Simulation summary

Compound  Symmetry  System  Method  Remark  Result
amorphous In-Ga-Zn oxide (In:Ga:Zn = 2:1:2)  -  Zn atom (bonded to 4 O; 2.43 Å from the defect) at interstitial H (charge -1; as a hydroxyl; nearest metals Zn at 2.4 Å, Zn at 2.4 Å, Zn at 2.6 Å, In at 2.9 Å and In at 3.0 Å)  LAK on r2SCAN geometries  such values missed their lab check; a learned potential made the glass; it may ionize in a larger cell; metals trap two of the electrons, and in HSE06 such forms are almost never as stable as charge +1; includes a lasting rearrangement of the glass  ⁶⁷Zn quadrupole coupling C_Q (eQV_zz/h) -24.3 MHz
(021) twin boundary in NiSi with the MnP structure  -  -  RPBE  not checked against measurements  σGB (grain boundary energy) 1.045 J m⁻²
gas-phase reaction Mg(nPr)2 → Mg(nPr) + nPr  -  -  r2SCAN-D4//PBE0-D3(BJ)  not checked against measurements  bond dissociation energy at 298 K (as an enthalpy) 209.4 kJ mol⁻¹
As on Se's site in free-standing monolayer 1T-ZrSe2  -  -  HSE  such sites, shapes and spins missed their lab check  total magnetic moment (spin only) in charge state -1 0.0 μ_B; shortest As–Zr bond length, charge state -1 2.61 Å; Bader charge on As (q = -1) -1.16 e
bare Ru(0001)  -  Si atom (in SiH; bonded to H, and to 3 Ru of the surface) of reacted SiH3 (split into SiH (on Ru) and 2 × H (on Ru)), coverage 0.99 per nm²  RPBE ΔSCF on r2SCAN+rVV10 geometries  not checked against measurements; other products may be lower  work-function-corrected Si 2p3/2 binding energy shift vs. Si with 4 bonded H neighbours in SiH4 vapour (Φ of the adsorbate-free surface added) -3.33 eV
AsIn  F-43m  Sc substituting for In at an intrinsic stacking fault (ISF) on (111), charge state 0  r2SCAN (VASP)  not checked against measurements  segregation energy at the site closest to the fault plane (negative = bound) -0.068 eV; change in the fault energy per 1% of sites (of the In sites, estimated for a dilute random solution) -1.4 mJ/m²
two Sc atoms substituting for Al, paired, at the 180° domain wall on (21-30) in wurtzite AlN  -  IDB* wall with one kink per 2.5 unit cells, moving by kink propagation, q = 0, defect sites (0.333, 0.667, 0) and (-0.333, 0.333, 0.5) in the non-polar parent cell, wall area per defect 82 Å²  LDA on r2SCAN+rVV10 geometries  not checked against measurements  defect–domain-wall binding energy (positive = attractive) 0.048 eV; magnitude of the defect energy difference between the two domains 0.000 eV
amorphous In-Ga-Zn oxide (In:Ga:Zn = 5:1:6)  -  O atom (neighbours Ga at 1.82 Å (which has 4 O), Zn at 1.90 Å (4 O), In at 2.16 Å (5 O); 2.71 Å from the defect) at interstitial H (charge -1; as H on metal; nearest metals Zn at 1.7 Å, Zn at 1.7 Å, Ga at 2.8 Å, Zn at 3.0 Å and In at 3.1 Å)  LAK ΔSCF on r2SCAN geometries  not checked against measurements; a learned potential made the glass; usually not the lowest form at this charge; without the cell's charged background, about 0.2 eV higher per unit of positive charge  ΔEB(O 1s) with respect to the pristine-film O average -0.25 eV
a-Al2O3 (7.2 OH/nm²)  -  reaction O-H* + Mo(NMe2)4 → O-Mo(NMe2)3* + HNMe2 (Mo(NMe2)4 = tetrakis(dimethylamido)molybdenum) at a full inhibitor layer of aniline (bound by aniline + OH* → C6H6N* + H2O; 4.5 per nm²), less one molecule per cell,, lateral cell area: 1.11 nm²  HSE06-D3(BJ)//r2SCAN+rVV10  not checked against measurements; from a constrained structure, not a true saddle; one patch of a glass that a learned potential made; the slab has a lower form  transition-state energy referenced to the reactants at infinite separation 4.44 eV; activation barrier relative to the adsorbed state 5.23 eV; inhibitor-induced shift in transition-state energy (inhibited minus uninhibited surface, each at its best site) 5.46 eV
Ag on Ta's site in amorphous Ta40W35Si25  -  mean over sites  r²SCAN  a learned potential made the glass  QB(Ag) -0.45 e; QTAIM atomic volume of Ag 16.3 Å³; magnetic moment on Ag 0.0 μ_B; distance between Ag and the closest atom 2.52 Å
NiSi2  Fm-3m  N substituting for Si in an off-center position  RPBE  not checked against measurements; the real crystal may never be dilute in its defects; a host atom left its site as it relaxed  relative formation energy of N (most stable site = 0) under extreme Ni-rich conditions, at which a native defect forms at no energy cost 0.44 eV; relative formation energy of N (most stable site = 0) under extreme Si-rich conditions, at which a native defect forms at no energy cost 2.07 eV; ΔEf relative to the most stable N site (midpoint chemical potentials) 1.08 eV
substitutional Ta on Al sites at the Σ3 (112)[1-10] STGB in CsCl-structured NiAl  -  with 2.49 solute atoms per square nanometre  LAK + Landauer transport  the same calculation in r2SCAN missed its lab check on pure metals' clean boundaries; may not be converged  excess specific resistance relative to the clean boundary 0.355 fΩ m²; area-specific resistance 0.661 fΩ m²; mean electron reflection probability 40.8 %; area-normalised Landauer conductance, G/A 0.6176 ×10¹⁵ S/m²
layer of F adatoms on the Si-terminated TiSi(210) surface (b < c < a setting)  -  simulation cell of 0.97 nm² in the surface plane  rev-vdW-DF2  lies above a mixture of thinner and denser layers in rev-vdW-DF2  WF at 6.2 per nm² 5.95 eV; mean Bader partial charge summed over each adsorbate, at 6.2 adsorbates per square nanometer -0.73 e; WF at 8.2 per nm² 5.68 eV; mean Bader partial charge summed over each adsorbate, at 8.2 adsorbates per square nanometer -0.78 e; WF at 10.3 per nm² 5.39 eV; mean Bader partial charge summed over each adsorbate, at 10.3 adsorbates per square nanometer -0.81 e
bare α-quartz SiO2(0001), closed by siloxane bridges  -  band of the antisymmetric Si-O stretch of O bonded to Hf and two Si (the lower in wavenumber of 2 such; one mode per cell) at the reacting site after the step HfCl4 → HfCl3* + Cl*, lateral cell size 1.4 nm²  rev-vdW-DF2  the product may have lower forms  mean length of the bonds involved in the stretch 1.643 Å
amorphous Si3N4 surface with 4.3 NH2 nm⁻² and 4.3 NH nm⁻²  -  tetrakis(dimethylamido)molybdenum adsorbed on a full inhibitor layer of acetylacetone (enol) (bound by Hacac + NH2* → C5H7O2* + NH3; 3.4 per nm²), less one molecule per cell,, lateral cell area: 1.16 nm²  transition-state theory on optB88-vdW//r2SCAN+rVV10  not checked against measurements; one patch of a glass that a learned potential made; the slab has a lower form; with estimated vibrations  activation energy for molecular desorption from the Arrhenius equation at 250 °C 1.23 eV; lg(k_des/s⁻¹), molecular desorption, T = 150 °C 5.1; lg(k_des/s⁻¹), molecular desorption, T = 250 °C 7.9; lg(k_des/s⁻¹), molecular desorption, T = 350 °C 9.8
near-interface N vacancy in Si3N4/Si(111)  -  distance to interface 2 = 4.2 Å, in a-Si3N4, Si coordination number 3  HSE  one site in one model; this method missed its lab check  one third of the trace of the 29Si hyperfine tensor A, atom with the most spin, charge state 0 -794.0 MHz
SiO2/GaN (polar faces)  -  interstitial H (charge -1; 3.7 Å into the amorphous SiO2 from the interface at the N face (000-1) of GaN; nearest its centre are H at 0.0 Å, Ga at 1.5 Å and O at 2.8 Å) in a stack  PBEsol on HSE06 geometries  atoms' shifts narrowly missed their lab check; one small model of the interface  defect-induced Ga 2p BE shift in the initial-state approximation (one atom, 1.5 Å from the defect center) -1.19 eV; defect-induced O 1s BE shift in the initial-state approximation (one atom, 2.8 Å from the defect center) -0.99 eV; initial-state ΔBE(O 1s) due to the defect (single atom, 3rd highest ΔBE of 3 site types 2.9 Å from defect center) -0.85 eV; defect-induced O 1s core-level binding energy shift (initial-state approximation, single atom at 2.9 Å from the defect centre, 2nd highest in value of 3 groups there) -0.78 eV; initial-state O 1s BE shift due to the defect for the atom with the highest of 3 distinct values 2.9 Å from its center -0.17 eV; initial-state O 1s core-level shift (CLS) in binding energy due to the defect for a single atom at 3.1 Å from its centre (lower in value of 2 inequivalent sites there) -0.66 eV
heavily selenium-doped β-Ga2O3 (C2/m) with dopants occupying 2.78% of the oxygen sites (1.6×10²¹ atoms/cm³)  -  periodic array of neutral dopants, site beside 3 Ga (1 of them tetrahedral), at the undoped r2SCAN lattice, no spin-orbit coupling  TASK on r2SCAN geometries  not checked against measurements  change in energy with doping of the lowest level arising from valence band edge splitting -0.136 eV; spectral weight of the lowest VBM-derived level 54 %; doping shift ΔEv of the second-lowest-energy component of the split VB edge -0.084 eV; Bloch spectral weight of the second level of the split VBM in order of increasing energy 17 %; shift on doping of the third-lowest level into which the valence band edge splits 0.857 eV; spectral weight of the third-lowest level into which the valence band edge splits 15 %
amorphous oxide of In and Zn in the atomic ratio 5:1  -  O atom (bonded to 3 In and 1 Zn; 3.14 Å from the defect) at an O vacancy holding one H (charge +1; as H on metal; the missing O was bonded to 4 In; nearest metals In at 2.2 Å, In at 2.3 Å, In at 2.5 Å, In at 2.7 Å and Zn at 2.9 Å)  r²SCAN  not checked against measurements; a learned potential made the glass; without the cell's charged background, about 0.2 eV higher per unit of positive charge; with the core hole its sign may differ  initial-state O 1s binding energy relative to the average for oxygen in the defect-free film 0.03 eV; initial-state O 1s core-level shift (CLS) from the same atom's binding energy in the pristine structure 0.06 eV
LaMg2Pd  Cmcm  r2SCAN-optimized geometry with lattice parameters a < c < b  LAK  -  vF (Fermi-surface average) 4.64 ×10⁵ m/s
dissociation of adsorbed SiClF into SiCl* and F* on Si-terminated CoSi2(111)  -  -  harmonic transition-state theory on optB88-vdW//rev-vdW-DF2  the same calculation in rev-vdW-DF2 missed its lab check on barriers  decadic logarithm of the forward rate coefficient in s⁻¹ at 200 °C 3.0; decadic logarithm of the forward rate coefficient in s⁻¹ at 300 °C 4.7; decadic logarithm of the forward rate coefficient in s⁻¹ at 400 °C 5.9; log10(k_rev/s⁻¹) at 300 °C, per site at unit coverages 7.5
Al in place of Si at the WSi2(110) (tetragonal) / TiN(111) (Ti-terminated) coincidence interface  -  one impurity atom per 0.71 nm², near-coincidence match of 4:9 surface cells, in-plane rotation 0.2°, misfit accommodated by straining TiN 1.2% and 0.4%  r²SCAN  this method missed its lab check; an idealized interface, with no sites tried inside the TiN; the conductor would break within itself first  free-surface minus interface segregation energy per solute atom (Rice-Wang, negative = embrittling), with the solute on the TiN fracture surface 1.29 eV; ΔW_sep (solute on the TiN fracture surface) 0.29 J m⁻²
TiSi2  Cmcm  Cl on Si's site, the 4c Si site whose nearest neighbor is Si at 2.38 Å  r²SCAN  not checked against measurements  relative formation energy of Cl (most stable site = 0) under extreme Ti-rich conditions, at which a native defect forms at no energy cost 0.00 eV; relative formation energy of Cl (most stable site = 0) under extreme Si-rich conditions, at which a native defect forms at no energy cost 0.00 eV; ΔEf relative to the most stable Cl site (midpoint chemical potentials) 0.00 eV
gaseous Rh(iPr-amd)(CO)2⁺  -  doublet, cation of: dicarbonyl(N,N'-diisopropylacetamidinato)rhodium  ωB97X-D3(BJ)  -  shortest Rh–N bond length (central atom to ligand) 2.038 Å; longest Rh–N distance from the central atom to a ligand 2.050 Å; r(Rh-C) (center to ligand) 1.904 Å; carbon–rhodium–carbon angle 89 degrees; minimum C-Rh-N angle 104 degrees; largest ∠C–Rh–N 167 degrees